monoclinic HfO<sub>2</sub>, lutetium dopant on a hafnium site next to a niobium dopant on a hafnium site, charge -1, spin 1/2, about C1 symmetry, nucleus: Hf with 7 O at 2.06 to 2.25 Å, 3.44 Å from the atom with the most spin
functional: PBEsol on HSE06 geometries
spin density integrated over the atom's Voronoi cell: 0.010 electrons

4H-SiC [P63mc], Al on Si's site next to B on Si's site, 4H polytype, charge -1, spin 1/2, on the hexagonal site of Si and the quasi-cubic site of Si, about Cs symmetry, nucleus: Si with 4 C at 1.85 to 1.90 Å, 1.86 Å from the atom with the most spin, mean of 2 alike
functional: DD-PBE0 on HSE06 geometries
spin density integrated over the atom's Voronoi cell: 0.007 electrons